Computed values

bare silicon (001) surface with a 2×1 reconstruction, band of the antisymmetric Ge-Si stretch of Si bonded to two Cl and two Ge (mixed with the skeletal bend at Si bonded to two Cl and two Ge; one mode per cell) at the reacting site after the step SiCl2(g) → SiCl2* (at neighbouring atoms of two dimers in one row (bare Ge and bare Ge)), cell area 2.4 nm² by DFT (PBEsol) (remark: not checked against measurements; the product may have lower forms) → absolute IR intensity A per cell (E-field perpendicular to the surface) 0.3 km/mol
α-cristobalite SiO2(101) with 4.9 single silanols per nm², band of the bend of OH bonded to Si (mixed with the bend of OH bonded to Ga; the lower in wavenumber of 2 such; 2 modes per cell) at the reacting site before the step Ga-O-H* + HfCl4 → Ga-O-HfCl3* + HCl (earlier: GaMe3 binds at O-H and loses Me as CH4, then H2O replaces the grafted group's Me with OH, releasing CH4 (twice)), 1.6 nm² cell by rev-vdW-DF2 (remark: not checked against measurements) → absolute IR intensity A per cell (E-field perpendicular to the surface) 41 km/mol
amorphous InGaZnO₄ with 6.9 OH/nm², band of the Ga-F stretch of F bonded to Ga and W (mixed with the Zn-O stretch of OH bonded to two Zn; one mode per cell) at the reacting site after the step O-H* + WF6 → O-WF5* + HF, cell area 1.2 nm² by r2SCAN+rVV10 (remark: not checked against measurements; one small patch, and a learned potential made the glass; the product may have lower forms; less sure, as it couples to atoms that were held) → absolute IR intensity A per cell (E-field perpendicular to the surface) 5.4 km/mol
adsorbate-free α-Al₂O₃(0001), band of the Hf-O stretch of O bonded to Al and Hf (mixed with the antisymmetric Al-O stretch of O bonded to three Al and Hf; Al-O stretch of O bonded to three Al and Hf; one mode per cell) at the reacting site after the step HfCl3* → HfCl2* + Cl* (earlier: HfCl4 dissociates at its bond to Cl), cell area 1.4 nm² by rev-vdW-DF2 (remark: not checked against measurements; other bonds also changed, which the equation doesn't show; the product may have lower forms; less sure, as it couples to atoms that were held) → absolute IR intensity A per cell (E-field perpendicular to the surface) 72 km/mol
clean Al(111), band of the Mo-O stretch of O bonded to Al and Mo (one mode per cell) at the reacting site after the step MoO2Cl2 → MoOCl2* + O*, cell area 1.1 nm² by r2SCAN+rVV10 (remark: not checked against measurements; the product may have lower forms) → absolute IR intensity A per cell (E-field perpendicular to the surface) 18 km/mol
β-Si₃N₄(0001) with 6.0 NH₂/nm² and 6.0 NH/nm², band of the antisymmetric N-H stretch of weakly hydrogen-bonded NH2 bonded to Si (3 modes per cell) at the reacting site before the step N-H* + Mo(NtBu)2(NMe2)2 → N-Mo(NtBu)2(NMe2)* + HNMe2, cell area 1.5 nm² by r2SCAN+rVV10 (remark: not checked against measurements) → absolute IR intensity A per cell (E-field perpendicular to the surface) 11 km/mol
W(110) with 0.5 ML O in threefold hollows, (2×1), band of the antisymmetric N-C stretch of CH3 bonded to N (mixed with the rock of CH3 bonded to N; one mode per cell) at the reacting site after the step SiMe3(NMe2) → SiMe3* + NMe2*, cell area 1.1 nm² by r2SCAN+rVV10 (remark: not checked against measurements; the product may have lower forms) → absolute IR intensity A per cell (E-field perpendicular to the surface) 0.1 km/mol
bare Ru(0001), band of the antisymmetric N-C stretch of CH3 bonded to N (mixed with the rock of CH3 bonded to N; one mode per cell) at the reacting site before the step NMe2* → NMe* + CH3* (earlier: NMe2 is adsorbed alone), 1.0 nm² cell by r2SCAN+rVV10 (remark: not checked against measurements) → absolute IR intensity A per cell (E-field perpendicular to the surface) 0.0 km/mol
clean Rh(111), band of the skeletal bend at Mo bonded to five F and three Rh (mixed with the skeletal bend at Rh bonded to F and 9 Rh; skeletal bend at Rh bonded to F, Mo and 9 Rh; the lower in wavenumber of 2 such; one mode per cell) at the reacting site after the step MoF6 → MoF5* + F*, cell area 1.0 nm² by r2SCAN+rVV10 (remark: not checked against measurements; the product may have lower forms) → absolute IR intensity A per cell (E-field perpendicular to the surface) 0.0 km/mol
hydroxylated monoclinic HfO₂(1̄11) with terminal and bridging OH densities of 2.3 and 2.3 nm⁻² respectively, band of the Hf-O stretch of O bonded to Hf and Si (mixed with the antisymmetric Hf-O stretch of O bonded to three Hf and Si; Si-O stretch of O bonded to three Hf and Si; one mode per cell) at the reacting site after the step O-H* + Si(nPr)Cl3 → O-Si(nPr)Cl2* + HCl, cell area 1.3 nm² by DFT (PBEsol) (remark: not checked against measurements; the product may have lower forms) → absolute IR intensity A per cell (E-field perpendicular to the surface) 5.2 km/mol
bare Mo(110), band of the twist of CH2 bonded to C and Ru (mixed with the rock of CH2 bonded to C and Ru; the higher in wavenumber of 2 such; one mode per cell) at the reacting site after the step Ru(dmbd)(CO)3 → Ru(dmbd)(CO)2* + CO* (dmbd = 2,3-dimethylbutadiene), 1.1 nm² cell by rev-vdW-DF2 (remark: not checked against measurements; the product may have lower forms) → absolute IR intensity A per cell (E-field perpendicular to the surface) 0.2 km/mol
clean germanium (100) surface with p(2×2) dimer buckling, band of the C-H stretch of CH3 bonded to N (the higher in wavenumber of 2 such; one mode per cell) at the reacting site after the step Hf(NEtMe)4 → Hf(NEtMe)3* + NEtMe*, cell area 1.3 nm² by DFT (PBEsol) (remark: not checked against measurements; another conformer than in r2SCAN+rVV10; the product may have lower forms; rough, from few k-points) → total in-plane IR intensity per cell (both components added) 410 km/mol
bare Ir(111), band of the umbrella of CH3 bonded to Pt (2 modes per cell) at the reacting site after the step Pt(MeCp)Me3 → Pt(MeCp)Me2* + Me*, 1.0 nm² cell by DFT (PBEsol) (remark: not checked against measurements; other bonds also changed, which the equation doesn't show; the product may have lower forms) → absolute IR intensity A per cell (E-field perpendicular to the surface) 4.3 km/mol
clean Ag(111), band of the symmetric N-C stretch of CH3 bonded to N (one mode per cell) at the reacting site after the step SiMe3(NMe2) → SiMe3* + NMe2*, cell area 1.2 nm² by DFT (PBEsol) (remark: not checked against measurements; the product may have lower forms) → absolute IR intensity A per cell (E-field perpendicular to the surface) 11 km/mol
hydroxylated h-La₂O₃(0001) slab carrying 10.0 OH groups per nm², band of the La-O stretch of O bonded to Hf and three La (mixed with the La-O stretch of OH bonded to three La; the lower in wavenumber of 2 such; one mode per cell) at the reacting site after the step O-H* + O-HfCl3* → (O)2HfCl2* + HCl (earlier: HfCl4 binds at O-H and loses Cl as HCl), cell area 1.2 nm² by rev-vdW-DF2 (remark: not checked against measurements; one of several forms of this termination; the product may have lower forms; less sure, as it couples to atoms that were held) → absolute IR intensity A per cell (E-field perpendicular to the surface) 0.7 km/mol